NaCl-type thallium iodide | PET-OMAD-S (machine-learned potential) (remark: doubtful: it includes the strain energy of another functional's geometry) | E_form -0.7 eV atom⁻¹ [measured: TlI (Cmcm): formation enthalpy = -29.6 kcal/mol (single crystal, 298 K)]
Li2MgMnPd4 intermetallic (space group R-3m) | PBEsol | average volume per atom 14 Å³/atom
Pt2GaSb (platinum gallium antimonide) (space group Pmn21) | PET-OMAD-S (machine-learned potential) | average volume per atom 18 Å³/atom
cubic hafnium oxide (space group Fm-3m) | HSE06@PBE | theoretical direct band gap 5.504 eV [measured: HfO2 (phase not stated): smallest direct gap = 5.9 eV]
GaBNP (space group P3m1), pressure: 15 GPa | PBE | ΔV/V -7.845 %
In4NPAs2 (space group P1), ordering with P1 symmetry, 58% of pairs unlike | PBE (remark: doubtful: it relaxed to a cell whose proportions differ from the given one's by over 8%) | energy relative to the Cm ordering with 46% unlike pairs -9.130 meV/atom
Ruddlesden–Popper Ba3Zr2O7 | SevenNet-0 (machine-learned potential) | bulk modulus B0 116 GPa
In3AsSb2 (space group Imm2) | MACE-MPA-0 (machine-learned potential) | wavenumber of the lowest-lying optical phonon at the Brillouin zone centre (negative if imaginary) 45.85 cm^-1
Y3Sc2InN6 (yttrium scandium indium nitride) (space group Cm), biaxial ε∥ = -0.75%, (010) plane | PBEsol | theoretical direct band gap 0.865 eV
Hf2Sn2PtSe10 (hafnium tin platinum selenide) (space group P3m1) | HSE06 | theoretical direct band gap 1.528 eV
Cr3GaO (chromium gallium oxide) (space group Pm-3m), pressure: 10 GPa | PBE | average DOS within approximately ±0.2 eV of the Fermi level 0.925 states/eV per atom
cubic BaTiO3 (space group Pm-3m), -1.5% biaxial strain in the (001) plane | PBE | strain energy per atom 6.229 meV/atom | average in-plane stress (σxx + σyy)/2 (tensile > 0) -5.000 GPa